At the rVV10 level, Mo2WTaS8 in P3m1 shows a volume per atom of 18.9 Å3/atom.